Task: estimate the VASP (RPBE) result for Pt₃Ge/Os/Ir(111) under −2% strain at 150 °C.
Answer: center of the d band -2.79 eV, lowest energy of exchange with the subsurface layer 0.99 eV, energy change upon adsorption of CO -0.820 eV and adsorbate–substrate stretch frequency of on-top CO 464 1/cm